## Al4MoNi2Ti (space group Pmm2, no. 25), Mn on the Mo site (MnMo), sublattice concentration 1/4
PBEsol results
density of states N(E) averaged over approximately EF ± 0.4 eV: 0.693 states/eV per atom
spin polarisation of the electronic states near the Fermi level: -4.27 %
net spin magnetization integrated over the cell: 1.086 Bohr magnetons
largest local spin magnetic moment μ_spin: 1.984 Bohr magnetons

## CaGe3Rh (space group I4mm, no. 107), Zr on the Ca site (ZrCa), sublattice concentration 1/5
PET-OMAD-S (machine-learned potential) results
energy of substitution: 0.95 eV

## Co2P2Zr, slab model of the (100) surface, around 7 Å in thickness, indices relative to the ordered structure's axes, outermost Co exchanged for Ni
PBEsol results
density of states N(E) averaged over approximately EF ± 0.2 eV: 0.610 states/eV per atom

## Cr4Mo (space group I4/m, no. 87), (100) facet, 9.7 Å thick layer
r²SCAN results
work function: 4.36 eV

## Co3Ni (space group P6_3/mmc, no. 194)
PBEsol results
lattice constant a: 4.916 angstrom
unit-cell edge length c: 3.969 angstrom

## AuInLa (space group Pnma, no. 62)
PBEsol results
heat of formation: -0.74 eV/atom

## SiTe4Tl2Zn (space group I-42m, no. 121), (100) facet, 12.5 Å thick layer
vdW-DF2 results
remark: doubtful: it includes the strain energy of another functional's geometry
surface energy: 0.21 J/m²

## BeSe2Zn (space group P-4m2, no. 115), neutral Zn vacancy (VZn), supercell of 32 atoms
TASK results
remark: doubtful: the moment doesn't fit the electron count, so bands are partly filled on this k-mesh
net spin magnetization integrated over the cell: 1.619 Bohr magnetons
largest local spin magnetic moment μ_spin: 0.210 Bohr magnetons